Calculated properties

## YNbSi (yttrium niobium silicide) in P4/nmm, (100) face, 11.9 Å thick
DFT (PBEsol) results
calculated band gap: 0.00 eV

## Nb4AlGeC2 in P-6m2, (11-20) surface, 6.3 Å film
HSE06 hybrid DFT results
calculated band gap: 0.00 eV

## dysprosium aluminate perovskite
HISS results
calculated band gap: 7.32 eV

## YScSb (yttrium scandium antimonide) in P4/nmm, (100) face, 4.3 Å thick
DFT (PBEsol) results
calculated band gap: 0.00 eV

## Hf$_2$Mo$_3$Ge$_4$ (hafnium molybdenum germanide) in P2$_1$/c, (100) face, 12.8 Å thick
HSE06 hybrid DFT results
calculated band gap: 0.00 eV

## (101) intermetallic Sc$_5$PtIn$_4$ surface in P4/mmm, 9.6 Å thick
HSE06 hybrid DFT results
calculated band gap: 0.00 eV

## KCuH$_2$ (potassium copper hydride) in C2/m
DFT (PBEsol) results
calculated band gap: 1.15 eV

## TaCrAlC (tantalum chromium aluminum carbide), (10$\bar{1}$0) slab, slab thickness of about 8 Å, indexed in the ordered cell, Al atoms nearest the surface replaced with Ti
r2SCAN meta-GGA results
calculated band gap: 0.00 eV

## GeSiO4 in Pc, (010) surface, 21.2 Å film
DFT (PBEsol) results
calculated band gap: 2.89 eV

## (010) In$_2$Al$_2$AsSb$_3$ surface in P1, 6.6 Å thick
HSE06 hybrid DFT results
calculated band gap: 0.66 eV

## Pt$_6$Ni$_5$Si (platinum nickel silicide) in Cmmm, (010) face, 11.5 Å thick
DFT (PBEsol) results
calculated band gap: 0.00 eV

## LaY3Hf3 in Amm2
HSE06 hybrid DFT results
calculated band gap: 0.00 eV

## ScAlV2O8 in I-4m2
HSE06 hybrid DFT results
calculated band gap: 4.16 eV

## Na$_4$UO$_5$ (sodium uranium oxide) in I4/m, (001) face, 4.6 Å thick
HSE06 hybrid DFT results
calculated band gap: 4.05 eV

## intermetallic Cu$_5$GaAl$_2$ in I4/mmm
r2SCAN meta-GGA results
calculated band gap: 0.00 eV

## RuPtAl2 in P4/mmm
r2SCAN-L results
calculated band gap: 0.00 eV

## V2Te3 in C2/m
PBEsol+DMFT results
calculated band gap: 0.00 eV

## (110) intermetallic ScHfIr$_2$ surface in P4/mmm, 8.8 Å thick
HSE06 hybrid DFT results
calculated band gap: 0.00 eV

## WSi (tungsten silicide), (101) slab, approx. thickness 11 Å, Al instead of the outermost Si
DFT (PBEsol) results
calculated band gap: 0.00 eV

## Ge$_4$SSe$_2$Te in Pm, 2D form, thickness of 2 layers
GW (G0W0@r2SCAN) results
calculated band gap: 1.84 eV

## (110) intermetallic MgSc$_2$Zn surface in P4mm, 4.4 Å thick
HSEsol results
calculated band gap: 0.00 eV

## RbHgTlCl$_6$ (rubidium mercury thallium chloride) in P312
HSE06 hybrid DFT results
calculated band gap: 3.31 eV

## InBi3Te4 in I4/mmm
HSE06 hybrid DFT results
calculated band gap: 0.00 eV

## BaSrCaTaO6 in Cm
OFR2 results
calculated band gap: 0.00 eV

## Rb2TlBr3 in Immm, (001) surface, 21.5 Å film
r2SCAN+rVV10 results
calculated band gap: 3.98 eV

## (100) intermetallic MgAg$_2$Cu surface in I$\bar{4}$m2, 5.9 Å thick
r2SCAN+rVV10 results
calculated band gap: 0.00 eV

## BaCaS$_2$ (barium calcium sulfide) in P6$_3$/mmc, (11$\bar{2}$0) face, 6.2 Å thick
HISS results
calculated band gap: 3.02 eV

## rutile TiO2 in P42/mnm, (001) surface, 7.4 Å film
HSE06 hybrid DFT results
calculated band gap: 3.12 eV
experiment: bulk TiO2 (rutile, P42/mnm): band gap 3.05 eV (298 K)

## (100) In$_2$PAs surface in Pca2$_1$, 7.3 Å thick
GW (G0W0@r2SCAN) results
calculated band gap: 2.37 eV

## (11$\bar{2}$0) MgPbSSe surface in P$\bar{6}$m2, 10.0 Å thick
HISS results
calculated band gap: 1.90 eV

## Lu$_2$Zr$_2$O$_7$ (lutetium zirconium oxide) in C2/m, (010) face, 9.2 Å thick
HSE06 hybrid DFT results
calculated band gap: 4.98 eV

## (11$\bar{2}$0) intermetallic RuPt$_2$Al$_4$ surface in R$\bar{3}$m, 10.5 Å thick
HSE06 hybrid DFT results
calculated band gap: 0.00 eV